DFT results

The point defect Ni_{i} in tetragonal perovskite barium titanium oxide was studied in r2SCAN with HSE06 band edges (remark: the perfect host is probably unstable at 0 K; a lower state may be missing), where its zero-phonon line (ZPL) for electron capture at q = +3 equals 2.45 eV, its lattice reorganization energy λ (e⁻ capture, initial q = +3) equals 0.82 eV, its average vibrational quantum for electron capture by a centre of charge +3 equals 71 meV, its lower bound on the Huang–Rhys factor S for electron capture in charge state +3 equals 11.4, its classical barrier for nonradiative electron capture in the +3 charge state equals 0.82 eV and its emission bandwidth at room temperature for electron capture by a center of charge +3 equals 0.61 eV.

surface decomposition of CH3CCHC(CH2)O* to CH3CCHCCH2* + O* on the Al termination of θ-CuAl2(001) was studied in rev-vdW-DF2, where its C–O distance in the transition state, breaking bond equals 1.97 angstrom, its absolute value of the transition-state imaginary frequency, frozen slab equals 304 1/cm, its Q_ads^TS (Bader, net) equals -3.14 e and its ZPE correction to Ea,fwd equals -0.06 eV.

Within HSE06 on r2SCAN+rVV10 geometries, the 180° domain wall on (10-10) in wurtzite AlP (the zigzag inversion boundary IDB*) (remark: not checked against measurements; small changes of the gap are unreliable) is found to have a theoretical band gap (of a single domain, on the supercell's k-mesh) of 2.71 eV, a theoretical band gap (with the walls, on the supercell's k-mesh) of 2.67 eV, a VBM energy measured from the VBM of a single domain of 0.01 eV and a CBM relative to the single-domain CBM of -0.02 eV.

An O atom (bonded to 1 In, 1 Ga and 1 Zn; 3.55 Å from the defect) at interstitial H (charge -1; as a hydroxyl; nearest metals Zn at 2.2 Å, In at 2.5 Å, In at 2.7 Å, Ga at 3.3 Å and Ga at 3.3 Å) in amorphous 3:1:2 indium-gallium-zinc oxide was studied in r2SCAN meta-GGA (remark: not checked against measurements; a learned potential made the glass; the structure isn't a minimum in HSE06; it may ionize in a larger cell; metals trap two of the electrons, and in HSE06 such forms are almost never as stable as charge +1; includes a lasting rearrangement of the glass; without the cell's charged background, about 0.2 eV higher per unit of positive charge; with the core hole its sign may differ), where its initial-state O 1s binding energy relative to the average for oxygen in the defect-free film equals 0.53 eV and its initial-state ΔBE(O 1s) vs. the same atom without the defect equals 0.62 eV.

Within harmonic transition-state theory on RPBE//rev-vdW-DF2, the formation of NH2* and HCl* from NH3* and Cl* on the Si-terminated (011) facet of MnP-type RhSi (b < a < c setting) (remark: a lower minimum lies just before the saddle) is found to have a log10(kf/s⁻¹) at 200 °C, per site at unit coverages of 1.8, a log10(kf/s⁻¹) at 300 °C, per site at unit coverages of 4.0 and a log10(kf/s⁻¹) at 400 °C, per site at unit coverages of 5.5.

Within r2SCAN + Boltzmann transport with a constant mean free path, TiIrGe (Pnma) (r2SCAN structure, axes b < a < c) (remark: this method missed its lab check; the bands' parts of the mean Hall coefficient nearly cancel, so unequal scattering could change even its sign) is found to have a normal Hall coefficient at 295 K (low field along a, negative for n-type conduction) of -1.39 ×10⁻¹⁰ m³/C, a normal Hall coefficient at 295 K (low field along b, negative for n-type conduction) of 0.540 ×10⁻¹⁰ m³/C, a RH (ordinary, B → 0, B ∥ c, T = 295 K, negative if electron-like) of -0.660 ×10⁻¹⁰ m³/C and a directional mean of the ordinary Hall coefficient for ωcτ ≪ 1 at 295 K (RH < 0 for electrons) of -0.503 ×10⁻¹⁰ m³/C.

Within PBEsol + Boltzmann transport with a constant mean free path, Bi2Ir2O7 (Fd-3m) (r2SCAN structure) (remark: the same calculation in r2SCAN missed its lab check) is found to have an ordinary RH at 295 K (low-field limit, negative if electron-like) of 4.11 ×10⁻¹⁰ m³/C.

Within optB88-vdW//rev-vdW-DF2, conversion of the ring species cyclo[C(CH)CHCHCHCHCH]* to cyclo[C(C)CHCHCHCHCH]* with release of H* onto Mo(110) (remark: the same calculation in rev-vdW-DF2 missed its lab check) is found to have a transition-state energy relative to the adsorbed reactant of 0.63 eV.

An O atom (bonded to 1 In and 2 Zn; 3.47 Å from the defect) at an O vacancy holding one H (charge +1; as H on metal; the missing O was bonded to 1 In and 2 Ga; nearest metals Ga at 1.9 Å, Ga at 1.9 Å, In at 2.7 Å, Zn at 3.4 Å and In at 3.5 Å) in amorphous 1:3:2 indium-gallium-zinc oxide was studied in LAK on r2SCAN geometries (remark: such values missed their lab check; a learned potential made the glass), where its ¹⁷O C_Q equals 5.90 MHz.

Within rev-vdW-DF2, CHC(ads) → C2(ads) + H(ads) on Al3Sc(111) with mixed Al/Sc termination (remark: not checked against measurements; the surface itself rearranges) is found to have a ΔE_rxn (species adsorbed separately) of -0.21 eV.

The (Si_{Hf} + O_{i}) complex in monoclinic hafnium dioxide (P2_1/c) (charge +1, at a 3-fold site of O, C1 symmetry, local vibrational mode: the only one, mainly a stretch of O-O) was studied in r2SCAN meta-GGA (remark: its lab check passed, but had no case like this), where its Δω_harm (¹⁶O → ¹⁸O at the defect O) equals -29.1 1/cm and its harmonic ¹⁶O → ¹⁸O isotope shift for an O atom 1.35 Å from the defect O atom equals -28.8 1/cm.

Within HSE06 hybrid DFT, a near-interface V_N in a pseudomorphic Al0.25Ga0.75N/GaN(0001) heterostructure (3.5 Å into the Al0.25Ga0.75N from interface 1, the Ga face, (0001), of GaN against Al0.25Ga0.75N, at a site bonded to 1 Al + 3 Ga) (remark: one site in one model; shallow levels aren't counted) is found to have an equilibrium trap charge state with the Fermi level at Ev of GaN of 3 e and a lowest-energy charge state with the Fermi level at the GaN CBM of 1 e.

Within scalar-relativistic r2SCAN, an isolated pair of neutral Cu and W atoms (lowest electronic state found) is found to have an ε_HOMO(R = 0.8 Å) of -4.42 eV, an ε_HOMO(R = 0.9 Å) of -4.21 eV, an ε_HOMO(R = 1 Å) of -4.11 eV, an ε_HOMO(R = 1.1 Å) of -4.64 eV, an ε_HOMO(R = 1.2 Å) of -4.62 eV and an ε_HOMO(R = 1.3 Å) of -4.57 eV.

Ta at the Cu/β-Si3N4 coincidence phase boundary, (111) plane of Cu against (0001) plane of β-Si3N4 (one solute atom per 0.50 nm², matched at 9:1 surface cells, rotated by 0°, Si3N4 strained by -0.3% and -0.3%) was studied in r2SCAN meta-GGA (remark: this method missed its lab check; an idealized interface, with no sites tried inside the Si3N4; the fracture surfaces are metastable; the conductor would break within itself first), where its Rice-Wang embrittlement energy per solute atom, signed negative for embrittlers and positive for cohesion enhancers, solute ending up on the Cu fracture surface equals 0.67 eV and its change in the Griffith work of interfacial separation due to the solute (solute on the Cu fracture surface) equals 0.22 J m⁻².

An O atom (bonded to 1 In and 2 Ga; 3.75 Å from the defect) at an O vacancy holding one H (charge +1; as H on metal; the missing O was bonded to 3 In; nearest metals In at 2.0 Å, In at 2.2 Å, In at 2.2 Å, Ga at 3.0 Å and Zn at 3.1 Å) in amorphous 4:2:3 indium-gallium-zinc oxide was studied in HSE06 on r2SCAN geometries (remark: such values missed their lab check; a learned potential made the glass), where its ¹⁷O C_Q equals 4.81 MHz.

a single Si-for-Cu substitution in the uppermost atomic plane of Cu(100) was studied in r2SCAN+rVV10 on rescaled rev-vdW-DF2 geometries (remark: the same calculation in rev-vdW-DF2 missed its lab check on pure metals), where its formation energy of substitutional Si on the Cu site (referenced to the elemental solids) equals -0.59 eV and its E_segr from a like site at 5.4 Å depth to this site (negative if exothermic) equals -0.25 eV.